Calculated properties

Q: What does RPBE give for Si diffusion along the Σ3(112)[1-10] symmetric tilt GB in bcc Mo (remark: the same calculation in r2SCAN missed its lab check)?
A: The migration energy of the substitutional silicon–molybdenum vacancy complex along [1-10] is 1.33 eV, the migration energy of the substitutional silicon–molybdenum vacancy complex along [11-1] is 1.25 eV, the energy barrier for Si interstitial or interstitialcy migration along [1-10] is 1.24 eV and the energy barrier for Si interstitial or interstitialcy migration along [11-1] is 1.32 eV.